First-principles data

PW6B95-D3(BJ)//ωB97X-D3(BJ) predicts that the gas-phase oxidative addition WCp2 + PH3 → WH(PH2)Cp2 (remark: the same calculation in ωB97M-V missed its lab check on transition metals' reaction enthalpies; strong spin-orbit coupling is left out) has a reaction enthalpy at 298 K of -175.3 kJ/mol. PBE0-D3(BJ)//ωB97X-D3(BJ) predicts that the gas-phase abstraction Ga(C2H5)3 + Cl → Ga(CH3CH)(C2H5)2 + HCl has a reaction enthalpy at 298 K of -45.1 kJ/mol. r2SCAN-D4//ωB97X-D3(BJ) gives the gas-phase oxidative addition of PH3 to PtCl2(CO)2 to form PtH(PH2)Cl2(CO)2 (remark: the same calculation in ωB97M-V missed its lab check on transition metals' reaction enthalpies) a reaction enthalpy at 298 K of 84.4 kJ/mol. PBE0-D3(BJ)//ωB97X-D3(BJ) predicts that the gas-phase ligand exchange Co(Me-amd)2 + Al(CH3)3 → Co(Me-amd)(CH3) + Al(Me-amd)(CH3)2 (Me-amd: N,N'-dimethylacetamidinate) (remark: not checked against measurements) has a reaction enthalpy at 298 K of -35.2 kJ/mol. r2SCAN-D4//ωB97X-D3(BJ) gives the protonolysis reaction Ti(OH)3F(g) + H2O(g) → Ti(OH)4(g) + HF(g) (remark: the same calculation in ωB97M-V missed its lab check on transition metals' reaction enthalpies) a reaction enthalpy at 298 K of 55.6 kJ/mol. PBE0-D3(BJ)//ωB97X-D3(BJ) predicts that the protonolysis reaction MoO2Cl2(g) + PH3(g) → MoO2(PH2)Cl(g) + HCl(g) (remark: the same calculation in ωB97M-V missed its lab check on transition metals' reaction enthalpies) has a reaction enthalpy at 298 K of 73.3 kJ/mol. ωB97M-V//ωB97X-D3(BJ) gives the gas-phase oxidative addition Ru(CH2CHCH2)2 + H2O → RuH(CH2CHCH2)2(OH) (remark: this method missed its lab check on transition metals' reaction enthalpies) a reaction enthalpy at 298 K of -31.1 kJ/mol, a Gibbs energy of reaction at 100 °C and 1 bar of 27.1 kJ/mol, a Gibbs energy of reaction at 200 °C and 1 bar of 42.8 kJ/mol, a Gibbs energy of reaction at 300 °C and 1 bar of 58.4 kJ/mol and a Gibbs energy of reaction at 400 °C and 1 bar of 73.9 kJ/mol. ωB97M-V//ωB97X-D3(BJ) gives the gas-phase oxidative addition of HI to PtCl2(CO)2 to form PtHCl2I(CO)2 (remark: this method missed its lab check on transition metals' reaction enthalpies) a reaction enthalpy at 298 K of 62.4 kJ/mol, a Gibbs energy of reaction at 100 °C and 1 bar of 112.7 kJ/mol, a Gibbs energy of reaction at 200 °C and 1 bar of 126.9 kJ/mol, a Gibbs energy of reaction at 300 °C and 1 bar of 141.0 kJ/mol and a Gibbs energy of reaction at 400 °C and 1 bar of 155.2 kJ/mol. ωB97M-V//ωB97X-D3(BJ) gives the gas-phase protolysis SiH(CH3)3 + CH3SH → SiH(CH3)2(SCH3) + CH4 a reaction enthalpy at 298 K of -61.4 kJ/mol, a Gibbs energy of reaction at 100 °C and 1 bar of -56.9 kJ/mol, a Gibbs energy of reaction at 200 °C and 1 bar of -55.2 kJ/mol, a Gibbs energy of reaction at 300 °C and 1 bar of -53.3 kJ/mol and a Gibbs energy of reaction at 400 °C and 1 bar of -51.2 kJ/mol. PW6B95-D3(BJ)//ωB97X-D3(BJ) gives the protonolysis reaction VCl4(g) + CH3OH(g) → V(CH3O)Cl3(g) + HCl(g) (remark: the same calculation in ωB97M-V missed its lab check on transition metals' reaction enthalpies) a reaction enthalpy at 298 K of -18.2 kJ/mol. PW6B95-D3(BJ)//ωB97X-D3(BJ) predicts that the gas-phase reaction between ZrF4 and SiF2 yielding the insertion product Zr(SiF3)F3 (remark: the same calculation in ωB97M-V missed its lab check on transition metals' reaction enthalpies; a species has a lower isomer) has a reaction enthalpy at 298 K of -52.4 kJ/mol. PBE0-D3(BJ)//ωB97X-D3(BJ) gives the gas-phase oxidative addition WCp2 + SiH2Cl2 → W(SiH2Cl)Cp2Cl (remark: the same calculation in ωB97M-V missed its lab check on transition metals' reaction enthalpies; strong spin-orbit coupling is left out) a reaction enthalpy at 298 K of -187.5 kJ/mol. PW6B95-D3(BJ)//ωB97X-D3(BJ) gives the ligand redistribution CuCl(g) + GeH4(g) → CuH(g) + GeH3Cl(g) (remark: not checked against measurements) a reaction enthalpy at 298 K of 52.6 kJ/mol. r2SCAN-D4//ωB97X-D3(BJ) gives the abstraction RuCl4(g) + CH3(g) → RuCl3(g) + CH3Cl(g) (remark: the same calculation in ωB97M-V missed its lab check on transition metals' reaction enthalpies; a ground state's spin is unsure) a reaction enthalpy at 298 K of -83.6 kJ/mol. PW6B95-D3(BJ)//ωB97X-D3(BJ) gives gas-phase ligand exchange between B(CH3)3 and SiH3N(CH3)2 to give B(CH3)2(N(CH3)2) and SiH3CH3 (remark: not checked against measurements) a reaction enthalpy at 298 K of -82.9 kJ/mol. r2SCAN-D4//ωB97X-D3(BJ) predicts that the protonolysis reaction SiH2I2(g) + (CH3)3CNH2(g) → SiH2INHC(CH3)3(g) + HI(g) has a reaction enthalpy at 298 K of 10.3 kJ/mol.